Calculated properties

## MgMn$_{2}$(PO$_{4}$)$_{2}$ (space group C2/c)
r²SCAN+U results
energy above hull: 36 meV/atom
density: 3.56 g/cm³